Simulation summary

| formula | system | theory | remark | avg. bond length (stretching bonds) [Å] |
|---|---|---|---|---|
| α-cristobalite SiO2(101) at a coverage of 4.9 NH2 nm⁻² | band of the N-C stretch of CH2 bonded to C and N (mixed with the N-C stretch of CH3 bonded to N; 2 modes per cell) at the reacting site after the step N-H* + Hf(NEtMe)4 → N-Hf(NEtMe)3* + HNEtMe, slab model with a cell area of 1.6 nm² | rev-vdW-DF2 | one of several forms of this termination; the product may have lower forms | 1.458 |